Calculated properties

Compound & Space group & System & Functional & Remark & Result & lab value \\
\hline
wurtzite magnesium selenide (11-20) surface & - & t$_{film}$ = 8.4 Å & DFT (r2SCAN) & - & theoretical energy gap 3.53 eV & bulk MgSe (zinc blende, F-43m): band gap 4.05 eV (300 K) \\
AuCuSn2 & P3m1 & - & AM05 & doubtful & electronic density of states near the Fermi level (within about 0.4 eV) 0.323 states/eV per atom & - \\
manganese disulphide (MnS$_2$) & Pa-3, #205 & (001) face, t$_{film}$ = 10.9 Å & DFT (PBEsol) & - & net magnetization 0.64 μB per atom & - \\
platinum disulphide (PtS$_2$) & P-3m1, #164 & 2D sheet, number of layers: 1 & MACE-MPA-0+D3(BJ) (machine-learned potential) & - & cleaving energy 0.66 J m-2 & - \\
GaAl2P3 & P3m1 & (11-20) surface, 3.9 Å film & HSE06@PBE & - & ionization potential (IP) 6.36 eV & - \\
Cd$_2$LaCa & Fm-3m, #225 & - & DFT (PBEsol) & - & theoretical energy gap 0.00 eV & - \\
CdV$_2$Sc$_2$Mg (100) surface & Cmmm, #65 & t$_{film}$ = 3.8 Å & PET-OMat-S (machine-learned potential) & - & surface energy 1.08 J m-2 & - \\
wurtzite GaAs & P63mc & (10-10) surface, 10.4 Å film & DFT (PBEsol) & - & ionization potential (IP) 4.94 eV & GaAs (F-43m): ionisation energy 5.5 eV (photoemission threshold) \\
HfCa$_6$O$_8$ & Fm-3m, #225 & - & HSE06@PBE & - & theoretical largest energy gap near the Fermi level 6.121 eV; theoretical E$_{LUMO}$ − E$_{HOMO}$ 6.121 eV & - \\
Sn$_2$AuCu$_2$Ag (100) surface & I4mm, #107 & t$_{film}$ = 8.4 Å & PBE+D3 & doubtful & electronic density of states near the Fermi level (within about 0.2 eV) 0.405 states/eV per atom & - \\
Ti$_3$CN$_2$ (10-10) surface & P-3m1, #164 & t$_{film}$ = 10.4 Å & DFT (PBEsol) & - & work function Φ 3.86 eV & - \\
perovskite SrTaNO2 & I4/mcm & - & WC & doubtful: it includes the strain energy of another functional's geometry & heat of formation -2.45 eV/atom & - \\
Cr$_3$WO$_8$ & Cmmm, #65 & neutral O vacancy defect (Vac$_\text{O}$) (site 1 of 3), periodic cell with 24 atoms & DFT (PBEsol) & - & average displacement of first-nearest-neighbor atoms away from the defect site 0.100 Å; largest atomic shift in the host crystal 0.162 Å & - \\
NiPtV (001) surface & C2/c, #15 & t$_{film}$ = 6.4 Å & DFT (PBEsol) & - & work function Φ 5.13 eV & - \\
Fe$_2$YB$_2$ (100) surface & I4/mmm, #139 & t$_{film}$ = 7.2 Å & DFT (PBE) & - & work function Φ 4.31 eV & - \\
matlockite-type BaFCl & P4/nmm & (100) surface, 4.4 Å film & DFT (PBE) & - & surface energy 0.28 J m-2 & - \\
ZrBeB (11-20) surface & P-6m2, #187 & t$_{film}$ = 5.1 Å & DFT (LDA) & doubtful: it includes the strain energy of another functional's geometry & surface energy 3.29 J m-2 & - \\
Al$_3$Ga$_3$As$_5$N & P31m, #157 & - & PET-OMAD-S (machine-learned potential) & - & heat of formation -0.43 eV/atom & - \\
Nb$_2$CAl MAX phase & P6$_3$/mmc, #194 & - & DFT (LDA) & - & electronic density of states near the Fermi level (within about 0.4 eV) 0.366 states/eV per atom & - \\
indium mononitride (InN) & - & slab model of the (11-20) surface, ~7 Å thick, outermost In replaced by Sc & RPBE & - & ionization potential (IP) 3.65 eV & - \\
CdZnP2S6 & C2 & - & PBE+D3(BJ) & - & mean layer spacing 6.424 Å & - \\
monoclinic AlGaO$_3$ (100) surface & C2/m, #12 & t$_{film}$ = 17.5 Å & DFT (PBEsol) & - & surface energy 0.78 J m-2 & - \\
Pb$_2$TeS (11-20) surface & R-3m, #166 & t$_{film}$ = 8.9 Å & PET-MAD-S 1.6 (machine-learned potential) & - & surface energy 0.25 J m-2 & - \\
LN-type zinc tin trioxide & - & Al atom occupying a Sn lattice site (Al$_\text{Sn}$), site fraction 1/8 & DFT (r2SCAN) & - & unit-cell parameter a 5.227 Å; lattice parameter c 13.95 Å; mean dopant–neighbour distance over the 6 closest atoms 1.957 Å; change in average atomic volume -2.133 % & - \\